First-principles data

The (0001) surface plane of Y₂O₃ (No. 167) (film thickness 10.1 Å) was studied in PBE, where its specific surface energy equals 1.36 J/m². Experimentally, Y2O3 (cubic, Ia-3) has a mean surface energy of 1.66 J/m² (surface enthalpy).